Computed values

Within DFT (PBEsol), In2YAl3N6 (space group Cm) (+1% biaxial strain in the (001) plane) is found to have a d_max from Y to its first coordination shell of 2.230 angstrom and an out-of-plane strain ε⊥ for the (001) orientation of -0.945 %.